Computed values

At the LDA level, Zn$_{6}$SSe$_{2}$Te$_{3}$ [P3m1, No. 156] (remark: doubtful: it includes the strain energy of another functional's geometry) shows a formation enthalpy of -0.51 eV per atom.
According to LDA, Mg4CdZnO6 [P2/m] (at 16 GPa) has a V/N of 9.1 Å^3/atom.
At the PBEsol level, sinoite (Si$_{2}$N$_{2}$O) (-1% biaxial strain in the (100) plane) (remark: without LO-TO splitting) shows a maximum zone-center phonon frequency (no LO-TO splitting) of 1055 cm-1.
At the SevenNet-l3i5+D3(BJ) (machine-learned potential) level, LaAgOSe [P3m1, No. 156] (remark: without LO-TO splitting) shows a maximum zone-center phonon frequency (no LO-TO splitting) of 273 cm-1.
According to PET-OMat-S (machine-learned potential), Hf$_{3}$Ti$_{2}$NbN$_{6}$ [Amm2, No. 38] has a lowest Γ-point phonon frequency excluding acoustic modes (imaginary reported as negative) of 94.39 cm-1.
At the LDA level, WCrCN [I$\bar{4}$m2, No. 119] (at 2 GPa) shows a density of states within about 0.2 eV of the Fermi energy of 0.676 states/eV per atom, a spin polarization around the Fermi energy of 14.24 % and a largest single-site spin moment (m$_{max}$) of 1.633 μ_B.
At the MACE-MPA-0 (machine-learned potential) level, GdCo$_{2}$GeSi [I4mm, No. 107] shows a lowest Γ-point phonon frequency excluding acoustic modes (imaginary reported as negative) of 109.1 cm-1.
At the PET-MAD-S 1.6 (machine-learned potential) level, In$_{8}$N$_{5}$Sb$_{3}$ [Pm, No. 6] shows a lowest Γ-point phonon frequency excluding acoustic modes (imaginary reported as negative) of 38.68 cm-1.